otherwise H-terminated Si₀.₅Ge₀.₅(001)-(2×1), coherently strained to Si (−2.0% strain), reaction SiH2Cl2(g) → SiH2Cl* + Cl* (dissociative adsorption) at the two atoms of one dimer (bare Si and bare Si), 2.36 nm² cell by r2SCAN+rVV10 (remark: not checked against measurements; one random arrangement of the alloy) -> adsorption energy before reaction, E(adsorbed) − E(separated) -0.39 eV, reaction energy relative to the separated reactants -2.38 eV
hydroxylated α-Al2O3(0001), with 15.3 bridging OH per nm², C atom (in C3H8HfN; bonded to 3 H and N) of the adsorbed product of the step O-H* + (O)2Hf(NEtMe)2* → (O)3Hf(NEtMe)* + HNEtMe (earlier: Hf(NEtMe)4 binds at O-H and loses NEtMe as HNEtMe, then the grafted group loses NEtMe as HNEtMe to another O-H), coverage 0.73 per nm² by HSE06 ΔSCF on r2SCAN+rVV10 geometries (remark: not checked against measurements; the product may have lower forms) -> C 1s core-electron binding energy (CEBE) relative to that of C with 3 H and one N as bonded neighbors in the free TEMAH molecule -0.92 eV